Ru8GeSi7 (P4/mmm), neutral Si vacancy (site 1 of 5), 32-atom cell / HISS / average DOS within approximately ±0.4 eV of the Fermi level: 0.150 states/eV per atom
Ti3Nb2CN4 (I4mm) / PBEsol / average DOS within approximately ±0.4 eV of the Fermi level: 0.393 states/eV per atom
NbTi2Zn (No. 123) / PBEsol / average DOS within approximately ±0.4 eV of the Fermi level: 1.023 states/eV per atom
Pt2GeSn (Pmmn), neutral Pt-on-Sn antisite, 32-atom cell / PBEsol / average DOS within approximately ±0.4 eV of the Fermi level: 0.411 states/eV per atom
GeHfTi (No. 129) / TM / average DOS within approximately ±0.4 eV of the Fermi level: 0.765 states/eV per atom
Cu6Ga6Zr (No. 12), neutral Cu-on-Ga antisite (CuGa) (site 3 of 3), 26-atom cell / SOGGA / average DOS within approximately ±0.4 eV of the Fermi level: 0.295 states/eV per atom
Sc2Te (I4/mmm), W substituting for Sc (5-fold site), 1 in 20 / HISS / average DOS within approximately ±0.4 eV of the Fermi level: 0.628 states/eV per atom
AuMg3Pt2 (No. 123), neutral Mg-on-Au antisite (MgAu), 54-atom cell / rev-vdW-DF2 / average DOS within approximately ±0.4 eV of the Fermi level: 0.258 states/eV per atom
La6Rh2CoAu (R3), Ir substituting for Rh (next to 1 Au and 6 La), 1 in 8 / r2SCAN+SOC / average DOS within approximately ±0.4 eV of the Fermi level: 0.812 states/eV per atom
AlIr2NbSr (No. 119), W at the Nb position (WNb), 1 in 5 / PBEsol / average DOS within approximately ±0.4 eV of the Fermi level: 0.791 states/eV per atom
CGeSi (No. 164) / PBEsol+D3(BJ) / average DOS within approximately ±0.4 eV of the Fermi level: 0.114 states/eV per atom
TaW3Se6Te2 (Pmm2), Bi substituting for W (site 2 of 3), 1 in 6 / LDA / average DOS within approximately ±0.4 eV of the Fermi level: 0.441 states/eV per atom